First-principles data

With r2SCAN meta-GGA, we obtain for Ag$_{5}$AlY$_{6}$ (Cmmm) a modulus of elasticity in shear of 30.6 GPa, an elastic modulus of 80.3 GPa, a negative ratio of transverse to axial strain of 0.31, a density of 6.37 g/cm³, a bulk modulus of 70.8 GPa and an A^U of 0.26.
Calculations on Ba$_{2}$Fe$_{6}$O$_{11}$ (Pnnm) with r²SCAN+U yield an electron DOS mass m$_{de}$ of 13 mₑ, an effective density of states in the conduction band at 300 K of 1.1e+21 per cm³, a separation between the lowest conduction band and the next one of the same spin of 0.00 eV, a valence band DOS mass of 13 mₑ, a N$_{V}$ (300 K) of 1.1e+21 per cm³ and a separation of the two highest valence bands in the VBM spin channel of 0.02 eV.